First-principles data

Q: What does DFT-r2SCAN give for Mg3N2 in P-4m2, #115?
A: The total magnetic moment per atom is 0.00 μB/atom.

Task: estimate the DFT-r2SCAN result for Tl2TiS3 in P21/m.
Answer: total magnetic moment per atom 0.00 μB/atom

Q: What does DFT-r2SCAN give for Tm2Lu4S9 in P1, #1 (remark: 4f moments left out)?
A: The total magnetic moment per atom is 0.00 μB/atom.

Task: estimate the r²SCAN+U result for CrWF6 in R3 (remark: the magnetic order is undecided).
Answer: total magnetic moment per atom 0.75 μB/atom

Task: estimate the DFT-PBE result for SrIn2AsP in P-3m1, #164.
Answer: total magnetic moment per atom 0.00 μB/atom

Task: estimate the r²SCAN+rVV10 result for Ni2PdF6 in P-31m, #162.
Answer: total magnetic moment per atom 0.22 μB/atom

Task: estimate the DFT-PBE result for MgZnSi2O6 in C2/c, #15.
Answer: total magnetic moment per atom 0.00 μB/atom

Task: estimate the r²SCAN+U result for Cs2NiPdF6 in P4/mmm.
Answer: total magnetic moment per atom 0.00 μB/atom

Task: estimate the DFT-r2SCAN result for BaMgMnGe2 in I-4m2, #119.
Answer: total magnetic moment per atom 0.00 μB/atom

Q: What does DFT-r2SCAN give for BaThI6 in R3, #146?
A: The total magnetic moment per atom is 0.00 μB/atom.

Q: What does r²SCAN+U give for FeVO3 in P-1, #2?
A: The total magnetic moment per atom is 0.00 μB/atom.
When FeVO3 (phase not stated) is measured, the saturation moment per atom is 0.03 μB (4.2 K, at 11 kG, weak net moment, vibrating coil magnetometer).

Q: What does DFT-PBE give for CaSnO2(OH)2 in P2_1/c, #14?
A: The total magnetic moment per atom is 0.00 μB/atom.

Task: estimate the r²SCAN+U result for Zn3Fe3O8 in R-3m, #166.
Answer: total magnetic moment per atom 0.29 μB/atom

Task: estimate the vdW-DF2 result for (C4H8O2)(Br2) in C2/m, #12.
Answer: total magnetic moment per atom 0.00 μB/atom

Task: estimate the DFT-r2SCAN result for CoMnRhS4 in Imma, #74.
Answer: total magnetic moment per atom 0.00 μB/atom

Q: What does DFT-r2SCAN give for Sr2Ca3Mn3O12 in I4mm (remark: the magnetic order is undecided)?
A: The total magnetic moment per atom is 0.35 μB/atom.

Q: What does DFT-r2SCAN give for Bi2Mn3O8F2 in C2/m, #12?
A: The total magnetic moment per atom is 0.00 μB/atom.

Q: What does DFT-r2SCAN give for defect pyrochlore PbSnO3?
A: The total magnetic moment per atom is 0.00 μB/atom.

Q: What does r²SCAN+rVV10 give for Na2BaCdP2 in Pmc21?
A: The total magnetic moment per atom is 0.00 μB/atom.

Task: estimate the r²SCAN+D4 result for BrClO4 in P2_1, #4.
Answer: total magnetic moment per atom 0.00 μB/atom

Q: What does DFT-r2SCAN give for FeCo3 in Immm?
A: The total magnetic moment per atom is 2.15 μB/atom.

Task: estimate the DFT-r2SCAN result for BaCuBSe3 in P2_1/c, #14.
Answer: total magnetic moment per atom 0.00 μB/atom

Q: What does DFT-r2SCAN give for ZrCoAl in Cmcm (remark: the magnetic order is undecided)?
A: The total magnetic moment per atom is 0.00 μB/atom.

Q: What does DFT-PBE give for Cs6BiSb in P-6, #174?
A: The total magnetic moment per atom is 0.00 μB/atom.